Calculated properties

compound & space group & functional & remark & ω_max(Γ) [cm⁻¹] \\
\hline
Cr2Te4O11 & P21/c & r2SCAN+U & has imaginary modes; without LO-TO splitting & 820 \\
Ga2In6PdO8 & Fm-3m, #225 & r²SCAN & without LO-TO splitting & 629 \\
anti-Th3P4-type Y4Sb3 & - & r2SCAN+rVV10 & without LO-TO splitting & 171 \\
AlIn2ScO6 & R3, #146 & r²SCAN & without LO-TO splitting & 671 \\
TaSc6O12 & R-3, #148 & r²SCAN & without LO-TO splitting & 778 \\
VCu3Te2Se2 & Cmm2, #35 & r²SCAN & without LO-TO splitting & 340 \\
Ba2AlTaO6 & Fm-3m & r²SCAN & without LO-TO splitting & 782 \\
BiGeF7 & P2_1, #4 & r²SCAN & without LO-TO splitting & 655 \\
Ga2Ca3N4 & C2/c, #15 & r²SCAN & without LO-TO splitting & 682 \\
MnInMoF6 & P-31c & r2SCAN+U & without LO-TO splitting & 494 \\
AgP3O8 & C2/m, #12 & r²SCAN & has imaginary modes; without LO-TO splitting & 1297 \\
SiH2 & P2_1/m, #11 & r2SCAN+rVV10 & without LO-TO splitting & 2210 \\
InYTeS & R3m, #160 & r2SCAN+rVV10 & without LO-TO splitting & 231 \\
Sn2ZnMgAs4 & I-4, #82 & r2SCAN+rVV10 & without LO-TO splitting & 311 \\
Zr4O5N2 & I4cm, #108 & r²SCAN & without LO-TO splitting & 762 \\
CrSmTeO6 & P-31c, #163 & r2SCAN+U & without LO-TO splitting & 740 \\
Tl(NH3)2Cl & C2/c & r2SCAN+rVV10 & without LO-TO splitting & 3562 \\
GaBF4 & Pnma, #62 & r²SCAN & without LO-TO splitting & 1147 \\
CrAuSe4 & P2/m, #10 & r²SCAN & without LO-TO splitting & 268 \\
InAg4F7 & P-1, #2 & r²SCAN & without LO-TO splitting & 561 \\
SrCo(AsO4)(OH) & P212121 & r2SCAN+U & without LO-TO splitting & 3519 \\
W2Ta2O11 & C2, #5 & r²SCAN & has imaginary modes; without LO-TO splitting & 1012 \\
PdAgBaF6 & P1, #1 & r²SCAN & without LO-TO splitting & 522 \\
Magnéli phase V5O9 & - & r2SCAN+U & without LO-TO splitting & 716 \\
WAl4 & Cm & r²SCAN & without LO-TO splitting & 440 \\
ZnLu2O4 & C2/m, #12 & r²SCAN & without LO-TO splitting & 710 \\
Zr2S & Pnnm, #58 & r²SCAN & without LO-TO splitting & 332 \\
SrSiF6 & R-3m, #166 & r²SCAN & has imaginary modes; without LO-TO splitting & 727 \\
Ba2B2O5 & P-1, #2 & r²SCAN & without LO-TO splitting & 1426 \\
KSr4(BO3)3 & Ama2 & r²SCAN & without LO-TO splitting & 1286 \\
SrZrN2 & P4/nmm & r²SCAN & without LO-TO splitting & 738 \\
NbLa2KO6 & C2/m, #12 & r²SCAN & without LO-TO splitting & 794 \\